{"compound": "Mg₂TiGeO₆", "space_group": "R3", "system": "+1.5% biaxial strain in the (0001) plane", "method": "PBEsol", "unit cell dimension a [Å]": 5.092, "length of lattice vector c [Å]": 13.63, "density [g/cc]": 4.316, "average nearest-neighbor distance [Å]": 1.917, "distance from germanium to the closest atom in its first coordination shell [Å]": 1.866, "d_max from Ge to its first coordination shell [Å]": 2.002}
{"compound": "GeBiSbTe₄", "space_group": "C2/m", "system": "-2.4% biaxial strain in the (001) plane", "method": "PBEsol", "remark": "doubtful: the average over energy may be far from the value at the Fermi level itself, and can even change the other way", "electronic DOS in a window of about ±0.4 eV centered on the Fermi energy [states/eV per atom]": 0.451}
{"compound": "ordered Mg₀.₅Zn₀.₅Te", "space_group": "P3m1", "method": "PBEsol", "formation energy [eV/atom]": -0.59}
{"compound": "TaSi₄C₅", "space_group": "Imm2", "method": "AM05", "remark": "doubtful: it includes the strain energy of another functional's geometry", "formation energy [eV/atom]": -0.02}
{"compound": "LiScZr2", "space_group": "Pmm2", "system": "at 6 GPa", "method": "PBEsol", "electronic DOS in a window of about ±0.2 eV centered on the Fermi energy [states/eV per atom]": 1.115}
{"compound": "MgTe₃", "space_group": "P-42₁m", "method": "PBEsol", "remark": "without LO-TO splitting", "top zone-centre optical mode [cm⁻¹]": 235}
{"compound": "TaTiMo₂Se₈", "system": "ultrathin sheet", "method": "r2SCAN", "workfunction [eV]": 5.62}
{"compound": "KCu₄O₃", "space_group": "P4/mmm", "method": "MACE-MPA-0 (machine-learned potential)", "formation energy [eV/atom]": -0.50}
{"compound": "ordered Ga₀.₆₂₅Al₀.₃₇₅N", "space_group": "P3m1", "system": "-1% uniaxial strain along [1-100]", "method": "PET-MAD-S 1.6 (machine-learned potential)", "V/N [Å3/atom]": 11.0}
{"compound": "Heusler LuCu2In", "space_group": "Fm-3m", "method": "PW91", "electronic DOS in a window of about ±0.2 eV centered on the Fermi energy [states/eV per atom]": 0.355, "average Fermi velocity [10⁵ m/s]": 7.189}
{"compound": "yttrium niobate (YNbO₄)", "space_group": "P2₁/c", "system": "-1.5% biaxial strain in the (100) plane", "method": "PBEsol", "harmonic average of the effective mass of holes over crystal directions [m0]": 3.354, "E_strained − E_unstrained [meV/atom]": 6.034, "mean biaxial stress (tension positive) [GPa]": -4.727}
{"compound": "GaAlN2", "space_group": "P3m1", "system": "+3% biaxial strain in the (0001) plane", "method": "PBEsol", "conduction-band effective mass [m0]": 0.22}